First-principles data

Calculations on orthorhombic La6BiSe4 (#63) with r²SCAN+rVV10 yield a mean Bader charge (La) of 1.33 e, a mean Bader charge (Bi) of -1.85 e and a mean Bader charge (Se) of -1.54 e.
Calculations on Co on U's site in Li4UO5 (I4/m) (in the growth that favours it most) with r²SCAN with HSE06 band edges yield a formation energy with Fermi level at valence band top (charge +1) of 2.20 eV, a formation energy with Fermi level at valence band top (charge 0) of 3.29 eV, a formation energy with Fermi level at valence band top (charge -1) of 4.38 eV, a formation energy with Fermi level at valence band top (charge -2) of 6.29 eV and a formation energy with Fermi level at valence band top (charge -3) of 9.24 eV.
Calculations on orthorhombic InAl2N3 (#36) with r²SCAN yield a powder d of 1.54 pm/V, a largest d with pump and harmonic polarised alike of 2.72 pm/V and a Miller ratio of 0.023 pm/V.
Calculations on the point defect F_O in cubic K3OI (#221) (growth conditions giving the lowest defect formation energy) with r²SCAN+rVV10 with HSE06 band edges (remark: further charges may be stable) yield a formation energy with Fermi level in mid gap of -0.30 eV.
With r²SCAN, we obtain for hexagonal Mg3Hg (#194) a field gradient Vzz (Hg) of 0.14 ×10²¹ V/m², a field gradient's asymmetry (Hg) of 0.00, a quadrupole coupling size (Hg) of 1.34 MHz and a highest NQR line (Hg) of 0.668 MHz.
With r²SCAN, we obtain for monoclinic Fe2VS3 (#11) a Neel temperature of 482 K and a slowest magnon speed of 1.6 km/s.
With r²SCAN, we obtain for cubic Ta6FeIn (#200) a Neel temperature of 210 K, a mean field temperature of 333 K, a Curie Weiss temperature of -389 K, a magnon bandwidth of 77 meV and a fastest magnon speed of 24 km/s.
Calculations on AgFe3(SO4)2(OH)6 (R-3m) (at 300 K) with r²SCAN+U yield a lattice thermal conductivity (a) of 1.2 W/(m K), a lattice thermal conductivity (b) of 1.2 W/(m K) and a lattice thermal conductivity (c) of 0.70 W/(m K).